CaHf2Ir2 (space group I4/mmm), (100) surface, 8.8 Å film; r2SCAN meta-GGA; DOS near EF (about ±0.2 eV) 0.792 states/eV per atom
In₅P₃As₂ (space group R3̄m, #166); BEEF-vdW; DOS near EF (about ±0.2 eV) 0.488 states/eV per atom
CrWCN (space group P3m1, #156); DFT (PBEsol); DOS near EF (about ±0.2 eV) 0.517 states/eV per atom; Fermi velocity averaged over the Fermi surface 3.560 10⁵ m/s; Hill shear modulus 252.1 GPa; VRH-averaged elastic modulus E 619.4 GPa; c11 713.0 GPa; c12 190.9 GPa
Ti6In2O (space group P-3m1), (10-10) surface, 5.1 Å film; HSE06 hybrid DFT; DOS near EF (about ±0.2 eV) 0.713 states/eV per atom